DFT-PBEsol predicts that InSc$_{2}$BN$_{4}$ (R3m, No. 160) has a computed band-gap energy of 0.69 eV.
DFT-HSE06 gives NiK$_{4}$Sb$_{2}$S$_{8}$ (P$\bar{1}$, No. 2) a computed band-gap energy of 2.81 eV.
DFT-r2SCAN predicts that Zn$_{2}$Cd$_{3}$Se$_{3}$STe (Cm, No. 8) (+2% [010] uniaxial strain, lateral dimensions fixed) has a computed band-gap energy of 0.93 eV.
BEEF-vdW predicts that RbNaGa2Si2 (P4mm) has a computed band-gap energy of 0.00 eV.
DFT-HSE06 predicts that TiVNb6 (P4/mmm) has a computed band-gap energy of 0.00 eV.
GW (G0W0@r²SCAN) predicts that MgZnGe2As4 (I-4) has a computed band-gap energy of 1.27 eV.
DFT-HSE06 predicts that CdPb$_{3}$Se$_{2}$Te$_{2}$ (R3m, No. 160) has a computed band-gap energy of 1.27 eV.
DFT (LDA) predicts that AlIn$_{2}$ScN$_{4}$ (Pmm2, No. 25) has a computed band-gap energy of 1.18 eV.